Calculations on AlSnTe$_{3}$ (space group #162) with r²SCAN+D3(BJ) yield a directionally averaged hole effective mass (harmonic mean) of 0.531 m0.
Calculations on CdZn7S6Se2 (space group P3m1) with AK13 yield a directionally averaged hole effective mass (harmonic mean) of 0.592 m0.
Calculations on ordered Ba$_{2}$Sn$_{0.75}$Ge$_{0.25}$P$_{2}$ (space group #1) ((001) in-plane biaxial strain of -2.4%, no out-of-plane cell relaxation) with DFT-r2SCAN yield a directionally averaged hole effective mass (harmonic mean) of 0.592 m0 and an average in-plane stress (tensile positive) of -2.540 GPa.
Calculations on barium platinate (space group #182) with DFT (LDA) yield a directionally averaged hole effective mass (harmonic mean) of 1.921 m0.
Calculations on Na2PtC6N6 (space group P-31m) with DFT-HSE06 (remark: doubtful) yield a directionally averaged hole effective mass (harmonic mean) of 3.011 m0.
With DFT-PBEsol, we obtain for Ag2CdGeS3Te (space group Pc) a directionally averaged hole effective mass (harmonic mean) of 0.285 m0 and an energy per atom referenced to the Cm atomic arrangement of 0.508 meV atom⁻¹.
Calculations on CB$_{4}$Cl$_{6}$O (space group #160) with DFT (LDA) (remark: doubtful) yield a directionally averaged hole effective mass (harmonic mean) of 5.284 m0.
With rSCAN, we obtain for SrSbO3 (space group C2/m) (remark: doubtful) a directionally averaged hole effective mass (harmonic mean) of 0.833 m0.
With rSCAN, we obtain for SrZrIrAl (space group #216) a directionally averaged hole effective mass (harmonic mean) of 0.368 m0.
Calculations on C$_{20}$H$_{17}$ClN$_{2}$O$_{4}$ (space group #1) (under an applied pressure of 4.5 GPa) with rVV10 (remark: doubtful) yield a directionally averaged hole effective mass (harmonic mean) of 2.322 m0.
Calculations on double perovskite strontium yttrium niobate (under an applied pressure of 8 GPa) with DFT-PBEsol (remark: doubtful) yield a directionally averaged hole effective mass (harmonic mean) of 3.220 m0.
With DFT (LDA), we obtain for C2N4O4S3 (space group C2/c) (-3% biaxial strain in the (001) plane, other dimensions held) a directionally averaged hole effective mass (harmonic mean) of 4.732 m0.
With DFT-PBEsol, we obtain for Mg7ZnO8 (space group R-3m) a directionally averaged hole effective mass (harmonic mean) of 1.518 m0.
With GLLB-SC, we obtain for Sr$_{2}$Ca$_{2}$Sb$_{2}$S (space group #139) a directionally averaged hole effective mass (harmonic mean) of 0.438 m0.
Calculations on MgZn3O4 (space group Pmc21) (+3% shear strain between [010] and [001]) with DFT-PBEsol yield a directionally averaged hole effective mass (harmonic mean) of 0.743 m0, an E$_{strained}$ − E$_{unstrained}$ of 1.278 meV atom⁻¹ and a shear stress of 1.149 GPa.
Calculations on Pb$_{2}$LaBiO$_{6}$ (space group #12) with DFT-r2SCAN (remark: doubtful) yield a directionally averaged hole effective mass (harmonic mean) of 1.530 m0.